Zr₅CN₄ (space group C2/m), biaxially strained by +1% in the (001) plane / MACE-MPA-0 (machine-learned potential) / strain energy E_s 3.845 meV/atom / direction-averaged in-plane stress σ_ip (positive for tension) 4.910 GPa
wurtzite InN (space group P6₃mc), shear strain of +2.4% between the [0001] and [11̄00] directions / PBEsol / strain energy E_s 1.306 meV/atom / shear stress σ_s 1.138 GPa
CoAgCu₃ (space group I4mm), +1.6% biaxial strain in (001), no Poisson relaxation / EAM (force field) / strain energy E_s 4.609 meV/atom / direction-averaged in-plane stress σ_ip (positive for tension) 3.455 GPa
monoclinic Ga₂S₃ (space group Cc), shear strain of +2.25% between the [100] and [010] directions / PBE / strain energy E_s 0.703 meV/atom / shear stress σ_s 0.437 GPa